Simulation summary

CdHgZnTe3 in Imm2, (010) surface, 4.5 Å film by r2SCAN -> ionization potential 5.4 eV